{"compound": "NbZr3C4", "space_group": "Pm-3m", "method": "PET-OMat-S (machine-learned potential)", "atomic volume [Å³/atom]": 13}